clean (0001) surface of β-Si3N4, surface Si atom (bonded to 3 N, and to C of the adsorbate; 0.2 Å below the adsorbate-free surface's top heavy atom; one of 2 alike) beside reacted ZnEt2 (split into C2H5Zn (on N and Si) and C2H5 (on Si)), coverage 0.67 per nm² / r2SCAN+rVV10 (remark: the surface is metastable, as it has a lower form; other products may be lower) / shortest Si-N bond distance: 1.63 angstrom / longest Si-N bond distance: 1.81 angstrom / Si(surface)-C(adsorbate) bond distance: 1.95 angstrom